- SrYPt$_2$Ga$_2$ (space group P$\bar{3}$m1, no. 164): r2SCAN (remark: metallic, and in good metals electrons carry most of the heat) bulk modulus divided by modulus of rigidity 2.88, P-wave velocity V$_P$ 3.69 km s⁻¹, transverse elastic wave velocity v$_t$ 1.80 km s⁻¹, mean sound velocity v$_m$ 2.02 km s⁻¹, Debye characteristic temperature 215 K, κ$_{min}$ 0.52 W/(m K)